crystal & symmetry & theory & result \\
\hline
Co1 Nb1 S3 Tl1 & P2$_1$/m, no. 11 & DFT (r2SCAN) & average Tl Bader charge 0.65 e; average Co Bader charge 0.48 e; average Nb Bader charge 1.79 e; average S Bader charge -0.97 e \\
MgH$_2$P$_2$O$_6$·4H$_2$O & P$\bar{1}$, no. 2 & r2SCAN+rVV10 & NN H–O separation 0.97 Å; NN P–O separation 1.50 Å; NN Mg–O separation 2.04 Å \\
Br5 La4 Pt1 & P$\bar{1}$, no. 2 & r2SCAN+rVV10 & spacing between the uppermost valence band and the next one of like spin 0.00 eV \\
C$_9$H$_{14}$Br$_5$Cu$_2$N & P$\bar{1}$, no. 2 & r2SCAN+rVV10 & K$_0$ 13 GPa \\
VO(SO$_4$)·6H$_2$O & P$\bar{1}$, no. 2 & r2SCAN+U+rVV10 & effective density of states in the valence band at 300 K 7.1e+20 cm⁻³; spacing between the uppermost valence band and the next one of like spin 0.01 eV; depth of the opposite-spin valence-band top below the VBM 1.28 eV \\
Au2 Ba6 Zn1 & Fmmm, no. 69 & r2SCAN+rVV10 & worst-axis resistivity scaling figure of merit ρ$_0$ × λ 25.2 ×10⁻¹⁶ Ω m² \\
WMoGe4 & P4/mmm & DFT (r2SCAN) & ħω_p (intraband, unscreened) 2.54 eV; minimum unscreened plasma energy over polarizations 2.32 eV; lowest-energy plasmon 20.09 eV; solar absorptance of an opaque sample 47 %; visible transmittance T$_{vis}$ at a film thickness of 10 nm 11 %; bandwidth of hyperbolic dispersion 0.00 eV \\
Nb2PtS5 & C2/m & DFT (r2SCAN) & wavelength of the dip in R(λ) 740 nm; dip reflectance 31 % \\
Ge7 Ru2 Y3 & Cmmm, no. 65 & DFT (r2SCAN) & colour parameter L* 77; CIELAB a* 0.00; yellowness (b*) 0.00; C* 0.00 \\
Al1 Cu1 Pd1 Zr1 & P6$_3$mc, no. 186 & DFT (r2SCAN) & average Zr Bader charge 1.68 e; average Pd Bader charge -2.03 e; average Cu Bader charge -1.06 e; average Al Bader charge 1.41 e \\
C$_{12}$H$_{13}$NO$_8$ & P$\bar{1}$, no. 2 & r2SCAN+rVV10 & C 2p electron count per atom (filled states) 2.5; centroid of the occupied C 2p PDOS (E$_{VBM}$ = 0) -4.78 eV; H 1s electron count per atom (filled states) 0.6; centroid of the occupied H 1s PDOS (E$_{VBM}$ = 0) -5.61 eV; O 2p electron count per atom (filled states) 4.7; centroid of the occupied O 2p PDOS (E$_{VBM}$ = 0) -3.22 eV \\
F2 N2 Pd1 & C2/m, no. 12 & r2SCAN+rVV10 & shortest N–N distance 1.09 Å; NN Pd–F separation 2.00 Å \\